{"formula": "HgCdSe2", "sg": "R3m", "xc": "r²SCAN+rVV10", "field gradient Vzz (Cd) [×10²¹ V/m²]": 0.59, "field gradient's asymmetry (Cd)": 0.00}
{"formula": "Zr2NiRuBi2", "sg": "No. 122", "xc": "r2SCAN", "field gradient Vzz (Bi) [×10²¹ V/m²]": -11.6, "field gradient's asymmetry (Bi)": 0.95, "quadrupole coupling size (Bi) [MHz]": 119, "highest NQR line (Bi) [MHz]": 18.2}
{"formula": "Cu2Zn5", "sg": "No. 15", "xc": "r2SCAN", "field gradient Vzz (Cu) [×10²¹ V/m²]": 0.73, "field gradient's asymmetry (Cu)": 0.32, "quadrupole coupling size (Cu) [MHz]": 3.90, "highest NQR line (Cu) [MHz]": 1.98}
{"formula": "Pt2AgGa2", "sg": "No. 127", "xc": "r2SCAN", "field gradient Vzz (Ag) [×10²¹ V/m²]": 8.14, "field gradient's asymmetry (Ag)": 0.00, "field gradient Vzz (Ga) [×10²¹ V/m²]": -6.60, "field gradient's asymmetry (Ga)": 0.63, "quadrupole coupling size (Ga) [MHz]": 27.3, "highest NQR line (Ga) [MHz]": 14.5}
{"formula": "SrPtPoO6", "sg": "P312", "xc": "r2SCAN", "field gradient Vzz (O) [×10²¹ V/m²]": -13.5, "field gradient's asymmetry (O)": 0.57, "quadrupole coupling size (O) [MHz]": 8.38, "highest NQR line (O) [MHz]": 2.38}
{"formula": "TiRu3Be8", "sg": "No. 156", "xc": "r2SCAN", "field gradient Vzz (Ti) [×10²¹ V/m²]": -1.58, "field gradient's asymmetry (Ti)": 0.00, "quadrupole coupling size (Ti) [MHz]": 9.42, "highest NQR line (Ti) [MHz]": 2.02}
{"formula": "RbRaNbS4", "sg": "No. 11", "xc": "r²SCAN+rVV10", "field gradient Vzz (Rb) [×10²¹ V/m²]": 1.21, "field gradient's asymmetry (Rb)": 0.62, "quadrupole coupling size (Rb) [MHz]": 3.91, "highest NQR line (Rb) [MHz]": 2.08, "field gradient Vzz (Ra) [×10²¹ V/m²]": -14.7, "field gradient's asymmetry (Ra)": 0.49}
{"formula": "BaLaCu2Si2", "sg": "P-3m1", "xc": "r2SCAN", "field gradient Vzz (Ba) [×10²¹ V/m²]": -15.4, "field gradient's asymmetry (Ba)": 0.00, "quadrupole coupling size (Ba) [MHz]": 87.9, "highest NQR line (Ba) [MHz]": 44.0, "field gradient Vzz (La) [×10²¹ V/m²]": -3.95, "field gradient's asymmetry (La)": 0.00}
{"formula": "Ba2CuAu3Bi4", "sg": "P-4m2", "xc": "r²SCAN+rVV10", "field gradient Vzz (Ba) [×10²¹ V/m²]": 1.87, "field gradient's asymmetry (Ba)": 0.23, "quadrupole coupling size (Ba) [MHz]": 10.7, "highest NQR line (Ba) [MHz]": 5.39, "field gradient Vzz (Cu) [×10²¹ V/m²]": -0.78, "field gradient's asymmetry (Cu)": 0.00}
{"formula": "MoPd8Pt2", "sg": "P-1", "xc": "r2SCAN", "field gradient Vzz (Mo) [×10²¹ V/m²]": -3.11, "field gradient's asymmetry (Mo)": 0.36, "quadrupole coupling size (Mo) [MHz]": 1.66, "highest NQR line (Mo) [MHz]": 0.485}
{"formula": "ZnVP2O7", "sg": "No. 2", "xc": "r²SCAN+U", "field gradient Vzz (Zn) [×10²¹ V/m²]": -7.83, "field gradient's asymmetry (Zn)": 0.15, "quadrupole coupling size (Zn) [MHz]": 23.1, "highest NQR line (Zn) [MHz]": 6.90, "field gradient Vzz (V) [×10²¹ V/m²]": 4.23, "field gradient's asymmetry (V)": 0.74}
{"formula": "Y3PdZn8", "sg": "R3m", "xc": "r2SCAN", "field gradient Vzz (Pd) [×10²¹ V/m²]": 2.80, "field gradient's asymmetry (Pd)": 0.00, "quadrupole coupling size (Pd) [MHz]": 44.6, "highest NQR line (Pd) [MHz]": 13.4}
{"formula": "SrCuAlGe2", "sg": "No. 119", "xc": "r2SCAN", "field gradient Vzz (Ge) [×10²¹ V/m²]": 10.2, "field gradient's asymmetry (Ge)": 0.27, "quadrupole coupling size (Ge) [MHz]": 48.3, "highest NQR line (Ge) [MHz]": 7.99}
{"formula": "BaPtIn", "sg": "No. 12", "xc": "r2SCAN", "field gradient Vzz (Ba) [×10²¹ V/m²]": -7.17, "field gradient's asymmetry (Ba)": 0.03, "quadrupole coupling size (Ba) [MHz]": 40.9, "highest NQR line (Ba) [MHz]": 20.5, "field gradient Vzz (In) [×10²¹ V/m²]": 12.6, "field gradient's asymmetry (In)": 0.64}
{"formula": "CsKSnTeSe2", "sg": "No. 2", "xc": "r²SCAN+rVV10", "field gradient Vzz (Cs) [×10²¹ V/m²]": -5.41, "field gradient's asymmetry (Cs)": 0.39, "quadrupole coupling size (Cs) [MHz]": 0.448, "highest NQR line (Cs) [MHz]": 0.095, "field gradient Vzz (K) [×10²¹ V/m²]": 0.66, "field gradient's asymmetry (K)": 0.50}
{"formula": "Ba2Pt5B4", "sg": "No. 12", "xc": "r2SCAN", "field gradient Vzz (Ba) [×10²¹ V/m²]": -6.92, "field gradient's asymmetry (Ba)": 0.56, "quadrupole coupling size (Ba) [MHz]": 39.5, "highest NQR line (Ba) [MHz]": 20.7}
{"formula": "TiV6Mo5", "sg": "Cmmm", "xc": "r2SCAN", "field gradient Vzz (Ti) [×10²¹ V/m²]": -0.47, "field gradient's asymmetry (Ti)": 0.06, "quadrupole coupling size (Ti) [MHz]": 2.79, "highest NQR line (Ti) [MHz]": 0.597}
{"formula": "Ca5AgGa2", "sg": "No. 140", "xc": "r2SCAN", "field gradient Vzz (Ag) [×10²¹ V/m²]": -1.09, "field gradient's asymmetry (Ag)": 0.00, "field gradient Vzz (Ga) [×10²¹ V/m²]": 3.82, "field gradient's asymmetry (Ga)": 0.75, "quadrupole coupling size (Ga) [MHz]": 15.8, "highest NQR line (Ga) [MHz]": 8.61}
{"formula": "BaPdSi", "sg": "No. 198", "xc": "r2SCAN", "field gradient Vzz (Ba) [×10²¹ V/m²]": -6.22, "field gradient's asymmetry (Ba)": 0.00, "quadrupole coupling size (Ba) [MHz]": 35.5, "highest NQR line (Ba) [MHz]": 17.7, "field gradient Vzz (Si) [×10²¹ V/m²]": 3.37, "field gradient's asymmetry (Si)": 0.00}
{"formula": "Y3Zr2Sb3", "sg": "P63/mcm", "xc": "r²SCAN+rVV10", "field gradient Vzz (Y) [×10²¹ V/m²]": -3.09, "field gradient's asymmetry (Y)": 0.26, "field gradient Vzz (Zr) [×10²¹ V/m²]": -0.95, "field gradient's asymmetry (Zr)": 0.00, "quadrupole coupling size (Zr) [MHz]": 4.05, "highest NQR line (Zr) [MHz]": 1.22}
{"formula": "C10H22N2O4Zn", "sg": "No. 15", "xc": "r²SCAN+rVV10", "field gradient Vzz (N) [×10²¹ V/m²]": -8.36, "field gradient's asymmetry (N)": 0.02, "quadrupole coupling size (N) [MHz]": 4.13, "highest NQR line (N) [MHz]": 3.12, "field gradient Vzz (Zn) [×10²¹ V/m²]": -4.25, "field gradient's asymmetry (Zn)": 0.75}
{"formula": "V3Mn2Rh", "sg": "No. 123", "xc": "r2SCAN", "field gradient Vzz (Mn) [×10²¹ V/m²]": 0.22, "field gradient's asymmetry (Mn)": 0.00, "quadrupole coupling size (Mn) [MHz]": 1.79, "highest NQR line (Mn) [MHz]": 0.536, "field gradient Vzz (Rh) [×10²¹ V/m²]": -1.40, "field gradient's asymmetry (Rh)": 0.00}
{"formula": "Sc8Si3Te4S", "sg": "No. 166", "xc": "r2SCAN", "field gradient Vzz (Si) [×10²¹ V/m²]": 0.27, "field gradient's asymmetry (Si)": 0.71, "field gradient Vzz (S) [×10²¹ V/m²]": -0.29, "field gradient's asymmetry (S)": 0.00, "quadrupole coupling size (S) [MHz]": 0.479, "highest NQR line (S) [MHz]": 0.239}
{"formula": "CsLiTl2Br8", "sg": "No. 155", "xc": "r²SCAN+rVV10", "field gradient Vzz (Cs) [×10²¹ V/m²]": 0.70, "field gradient's asymmetry (Cs)": 0.00, "quadrupole coupling size (Cs) [MHz]": 0.058, "highest NQR line (Cs) [MHz]": 0.012, "field gradient Vzz (Li) [×10²¹ V/m²]": -0.047, "field gradient's asymmetry (Li)": 0.00}